Computed values

| Formula | System | Method | Remark | Energy of the vertical +1 → 0 charge transition level measured from the valence band edge of amorphous In2O3 [eV] | Lattice relaxation energy following the vertical +1 → 0 transition [eV] | Energy of the vertical 0 → +1 charge transition level measured from the valence band edge of amorphous In2O3 [eV] | Lattice relaxation energy following the vertical 0 → +1 transition [eV] | ΔQ between the relaxed geometries of charge states +1 and 0 [amu^½ Å] |
|---|---|---|---|---|---|---|---|---|
| a-HfO2/a-In2O3 interface with a nearby oxygen vacancy | at a depth of 3.7 Å in amorphous In2O3 from interface 1, 3-fold coordinated by In | DFT-HSE06 | one site in one model; a metastable level; the glass itself may hold the carrier; this method missed its lab check; includes rebonding | 2.79 | 1.12 | 0.45 | 1.23 | 18.5 |